Calculated properties

Calculations on Ba4AuSn (space group C2/c) with r²SCAN yield a spin polarization of the density of states at the Fermi level of 14 %.
Calculations on an Ir(111) coating on K-terminated KMgF3(001) with r²SCAN+rVV10 yield an interfacial distance of 3.11 Å.
Calculations on HgHI (space group C2) with r²SCAN+rVV10 yield an EFG V_zz (Hg) of -31.8 ×10²¹ V/m², a Hg-site field-gradient asymmetry parameter of 0.45, an abs(C_Q) for Hg of 298 MHz and a maximum mercury nuclear quadrupole resonance (NQR) frequency of 154 MHz.
With r²SCAN with spin–orbit coupling, we obtain for SiTe (space group Cm) (remark: The undoped crystal's own electrons and holes change the coefficient by 10 μV/K or more up to 10¹⁸ per cm³ at 600 K and up to 10¹⁹ at 900 K, and the second set's often at heavier doping and lower temperature too. Those values, of which some even have their sign reversed, hang on the gap, and on giving electrons and holes the same relaxation time. r2SCAN usually makes a gap too narrow. HSE06 gives these bands a gap of 0.92 eV) an undoped Seebeck coefficient along the best-conducting direction at 300 K of -15 uV/K.
With r²SCAN, we obtain for TaNb2Ir3 (space group P4/mmm) a maximum niobium nuclear quadrupole resonance (NQR) frequency of 1.00 MHz.
With r²SCAN+rVV10, we obtain for CsAuThTe3 (space group Cmcm) an abs(C_Q) for Au of 50.3 MHz and a maximum gold nuclear quadrupole resonance (NQR) frequency of 25.2 MHz.
With DD-RSH-CAM, we obtain for a niobium-for-tin substitution (Nb_Sn) in SnS2 (space group R-3m) (6c site (0, 0, 0.44)) a (0/−) charge transition level above the VBM of 2.06 eV and a (0/−) charge transition level below the CBM of 0.59 eV.
With r²SCAN+rVV10, we obtain for Ba6AuP2I3 (space group C2/m) an energy above the convex hull of 39 meV per atom, a cohesive energy of 3.89 eV per atom, a D(E_F) of 0.09 per eV per atom, a bare Sommerfeld coefficient of 2.6 mJ/(mol K²), a ρ_calc of 5.04 g cm⁻³ and a formation energy per atom including spin-orbit coupling of -1.502 eV per atom.
With r²SCAN+rVV10 with HSE06 band edges, we obtain for a lanthanum-for-barium substitution (La_Ba) in Ba2OSe (space group Pmn21) (2a site, fractional coordinates 0, 0.07, 0, growth limit where the defect forms most readily) (remark: further charges may be stable) a ΔE_f(q = +1) with the Fermi energy at the VBM of -2.05 eV and a ΔE_f(q = 0) with the Fermi energy at the VBM of 0.83 eV.
Calculations on holes in CaB12H12 (space group C2/c) with HSE06 with spin–orbit coupling (remark: The holes are so heavy that they may hop rather than move in bands, which the calculation assumes) yield a maximum power factor divided by relaxation time at 300 K of 9.3 ×10¹⁰ W/(m K² s), a maximum power factor divided by relaxation time at 600 K of 13 ×10¹⁰ W/(m K² s) and a maximum power factor divided by relaxation time at 900 K of 13 ×10¹⁰ W/(m K² s).
Calculations on Ti2NbAuN (space group P4/mmm) with r²SCAN yield an EFG V_zz (Au) of 7.63 ×10²¹ V/m², an Au-site field-gradient asymmetry parameter of 0.00, an abs(C_Q) for Au of 101 MHz and a maximum gold nuclear quadrupole resonance (NQR) frequency of 50.4 MHz.
Calculations on yttrium gallium garnet (Y3Ga5O12) (for T = 600 K) with r²SCAN yield a cutoff frequency for 50% of the phonon heat transport of 53 cm^-1 and a cutoff frequency for 90% of the phonon heat transport of 114 cm^-1.
Calculations on La3CuAu2In3 (space group P-62m) with r²SCAN yield an abs(C_Q) for Au of 351 MHz and a maximum gold nuclear quadrupole resonance (NQR) frequency of 175 MHz.
With r²SCAN, we obtain for CaHg2TeO6 (space group R-3) an abs(C_Q) for Hg of 396 MHz, a maximum mercury nuclear quadrupole resonance (NQR) frequency of 198 MHz and an EFG V_zz (Te) of -0.067 ×10²¹ V/m².
With r²SCAN, we obtain for Y5Al (space group P4/mmm) an elastic constant C66 of 19.3 GPa.
Calculations on Hg2AsF6 (space group C2/m) with r²SCAN+rVV10 yield a visible light transmission (VLT) through a 10 nm film of 85 %.